[transition-state theory on HSE06-D3(BJ)//r2SCAN+rVV10] methyl-functionalized amorphous SiO2 (model of SiOCH) with 2.8 Si-CH3/nm² and 1.4 OH/nm², H2 adsorbed on a full inhibitor layer of butanoic acid (bound by nPrCOOH + OH* → C4H7O2* + H2O; 0.7 per nm²), supercell area 1.45 nm², p_gas = 10 Pa (remark: r2SCAN+rVV10 missed its lab check on layers' densities and losses; one patch of a glass that a learned potential made; the slab may have a lower form): log10 of the fractional coverage of physisorbed or chemisorbed intact molecules in equilibrium with the gas at 250 °C, not counting reactions = -6.6
[transition-state theory on ωB97M-V//r2SCAN+rVV10] amorphous HfO2 with 6.7 OH per 100 Å² of surface, trichloro(cyclopentadienyl)hafnium adsorbed on a full inhibitor layer of butanethiol (bound by BuSH + OH* → C4H9S* + H2O; 3.3 per nm²), supercell area 1.19 nm², p_gas = 10 Pa (remark: not checked against measurements; one patch of a glass that a learned potential made; with estimated vibrations): log10 of the fractional coverage of physisorbed or chemisorbed intact molecules in equilibrium with the gas at 250 °C, not counting reactions = -0.1
[transition-state theory on rev-vdW-DF2//r2SCAN+rVV10] TiN(100) (clean surface), Si2Cl6 adsorbed on a full inhibitor layer of butanethiol (bound by BuSH → C4H9S* + ½ H2; 5.6 per nm²), supercell area 1.78 nm², p_gas = 10 Pa (remark: not checked against measurements; the reference layer relaxed to a lower form; with estimated vibrations): log10 of the fractional coverage of physisorbed or chemisorbed intact molecules in equilibrium with the gas at 400 °C, not counting reactions = -11.4
[transition-state theory on r2SCAN+rVV10] amorphous Si3N4 film surface with NH2 and NH site densities of 4.3 and 4.3 nm⁻², respectively, bis(acetylacetonato)dicarbonylruthenium adsorbed, supercell area 2.33 nm², p_gas = 10 Pa (remark: not checked against measurements; one patch of a glass that a learned potential made; the slab has a lower form): log10 of the fractional coverage of physisorbed or chemisorbed intact molecules in equilibrium with the gas at 250 °C, not counting reactions = -6.5
[transition-state theory on HSE06-D3(BJ)//r2SCAN+rVV10] AlN(0001), with NH2 on three in four of the top Al atoms and NH3 on the rest, carrying the product of N-H* + Ru(EtCp)(NC4H4) → N-Ru(EtCp)* + pyrrole, H2 adsorbed, 1.00 nm² cell, gas at 10 Pa (remark: not checked against measurements; the polar slab has an unscreened field; the precursor's own reaction is doubtful): log10 of the fractional coverage of physisorbed or chemisorbed intact molecules in equilibrium with the gas at 250 °C, not counting reactions = -7.3
[transition-state theory on optB88-vdW//r2SCAN+rVV10] amorphous Al2O3 bearing 7.2 fluorine atoms per square nanometer, tetrakis(ethylmethylamido)hafnium adsorbed, supercell area 2.22 nm², p_gas = 10 Pa (remark: not checked against measurements; includes a rearrangement of the surface; one patch of a glass that a learned potential made; the slab has a lower form): log10 of the fractional coverage of physisorbed or chemisorbed intact molecules in equilibrium with the gas at 250 °C, not counting reactions = 0.0
[transition-state theory on r2SCAN+rVV10] bare Mo(110), Mo(CO)6 adsorbed on a full inhibitor layer of 2,2,6,6-tetramethyl-3,5-heptanedione (enol) (bound by Hthd → C11H19O2* + ½ H2; 1.3 per nm²), 1.54 nm² cell, gas at 10 Pa (remark: not checked against measurements; it binds more strongly between the inhibitors; with estimated vibrations): log10 of the fractional coverage of physisorbed or chemisorbed intact molecules in equilibrium with the gas at 250 °C, not counting reactions = -10.3
[transition-state theory on optB88-vdW//r2SCAN+rVV10] clean C54-TiSi2(001), H2 adsorbed on a full inhibitor layer of acetic acid (bound by AcOH → C2H3O2* + H*; 3.2 per nm²), supercell area 1.57 nm², p_gas = 10 Pa (remark: r2SCAN+rVV10 missed its lab check on layers' densities and losses; the slab has a lower form): log10 of the fractional coverage of physisorbed or chemisorbed intact molecules in equilibrium with the gas at 250 °C, not counting reactions = -7.4